TaNi₂Si₂ (I4/mmm, #139), cell parameters taken from HfNi₂Si₂
functional: r2SCAN
average nearest-neighbor distance: 2.369 Å
mean bond length between the Ta site and its 16 nearest neighbours: 2.955 Å

ordered In₀.₄Al₀.₆P (I-4m2, #119)
functional: TM
hole effective mass (harmonic mean over directions): 0.306 m_0

PtCuPS₂ (Cmc2₁, #36)
functional: HISS+SOC
computed direct band gap: 1.685 eV

HfNi₂Cu (I-4m2, #119)
functional: HSE06
computed band gap: 0.00 eV